DFT results

formula, case, method, remark, result
Si2N2O in non-crystalline form, "reaction Si-O + H2O → Si-OH + H-O of one molecule with one Si-O bond, scission of a representative 1.64 Å bond, with 1 O and 3 N around the attacked silicon and 2 Si subtending 128° at the leaving oxygen", PBE0-D3(BJ) on r2SCAN+rVV10 geometries, not checked against measurements; a learned potential made the glass, energy of the unreacted molecule adjacent to the bond vs. the isolated molecule and guest-free glass -0.11 eV
dipolar dissociation (DD) channel e⁻ + AlH(NH3) → H⁻ + [Al(NH3)]⁺ + e⁻ (gas phase), -, r2SCAN-D4//ωB97X-D3(BJ), not checked against measurements, thermodynamic threshold energy at 0 K 7.40 eV
"amorphous mixed oxide of indium, gallium and zinc in the atomic proportions 4:2:3", "O atom (bonded to 1 In, 1 Ga and 1 Zn; 3.17 Å from the defect) at interstitial H (charge -1; as a hydroxyl; nearest metals Ga at 2.3 Å, Zn at 2.5 Å, Zn at 2.5 Å, Zn at 2.5 Å and Ga at 2.6 Å)", r2SCAN, "such values missed their lab check; a learned potential made the glass; it may ionize in a larger cell; metals trap two of the electrons, and in HSE06 such forms are almost never as stable as charge +1", ¹⁷O quadrupole coupling constant (C_Q) 5.62 MHz; asymmetry parameter η of the electric field gradient tensor 0.43
"amorphous Si3N4 film surface with NH2 and NH site densities of 4.3 and 4.3 nm⁻², respectively", "MoCl5 adsorbed on a full inhibitor layer of butanoic acid (bound by nPrCOOH + NH2* → C4H7O2* + NH3; 4.3 per nm²), less one molecule per cell,, 1.16 nm² periodic slab model", optB88-vdW//r2SCAN+rVV10, not checked against measurements; one patch of a glass that a learned potential made; the slab has a lower form, "adsorption energy for molecular (undissociated) adsorption, negative if favorable -1.10 eV"